Calculated properties

Formula; System; Theory; ¹³C isotropic hyperfine parameter a_iso [MHz]; ¹³C anisotropic hyperfine parameter b (A∥ = a + 2b) [MHz]; Local spin population from Voronoi analysis [electrons]; s-orbital spin population in the atom's PAW sphere [electrons]; p-projected spin magnetization within the atom's PAW sphere [electrons]
4H-CSi; defect pair of a C vacancy and Ga substituting for Si, 4H polytype, charge 0, spin 1/2, on the hexagonal site of Si and the quasi-cubic site of C, about Cs symmetry, nucleus: C with 4 Si at 1.88 to 1.91 Å, 1.89 Å from the atom with the most spin; HSE06; 24.3; 2.26; 0.027; 0.004; 0.010